First-principles data

formula & space group & case & theory & remark & average volume per atom [A^3/atom] \\
\hline
rhombohedral CdB2PbO6 & R-3 & (10-10) biaxial strain, ε = +1.2% & DFT (r2SCAN) & - & 11.5 \\
L12 NbCo3 & - & - & MS2 & - & 11.7 \\
tetragonal Sc3RhGa2 & P4/mmm & - & PET-OMat-S (machine-learned potential) & doubtful: it relaxed to a cell whose proportions differ from the given one's by over 8% & 18.4 \\
tetragonal Hf5Pt3 & P-4m2 & - & PET-MAD-S 1.6 (machine-learned potential) & - & 18.5 \\
SrCd2O3 & P-3m1 & - & DFT (r2SCAN) & - & 14.3 \\
triclinic CaMg2ZnBi2N6 & P1 & - & r2SCAN+D3(BJ)-ATM & - & 15.0 \\
monoclinic Cs2TlInBr4 & P2/m & - & DFT-PBEsol & - & 40.3 \\
tetragonal Cs2Ba2AsSb & P4mm & at 2 GPa & r2SCAN+D4 & - & 43.5 \\
tetragonal CoNi2 & I4/mmm & (001) biaxial strain, ε = +0.5% & SevenNet-0 (machine-learned potential) & - & 10.9 \\
orthorhombic Al3BSbAs3 & Amm2 & - & DFT (r2SCAN) & - & 21.9 \\
monoclinic Ba2Ag5LaSe5S & Cm & (010) biaxial strain, ε = +0.5% & PET-OMat-S (machine-learned potential) & - & 26.9 \\
orthorhombic Cd2Zn2STeSe2 & Amm2 & - & hybrid DFT (HSE06) & - & 26.5 \\
orthorhombic LuIn2S4 & Imma & - & DFT (r2SCAN) & - & 24.5 \\
monoclinic In2GaPSb2 & Cm & - & hybrid DFT (HSE06) & - & 29.5 \\
trigonal MgCd2O3 & P-3m1 & (0001) biaxial strain, ε = -1.5% & N12 & - & 11.5 \\
tetragonal GeSi2 & I-4m2 & (001) biaxial strain, ε = -1% & DFT-PBEsol & - & 20.6 \\